Calculated properties

According to DFT (r2SCAN), Si substituting for Sc at the Σ5 (310)[001] symmetric tilt grain boundary in L12 Al3Sc (substituting on the most open Sc site, one solute atom per 1.06 nm²) (remark: not checked against measurements) has a ΔE_seg from a substitutional site in bulk Al3Sc (negative = attractive) of -0.71 eV.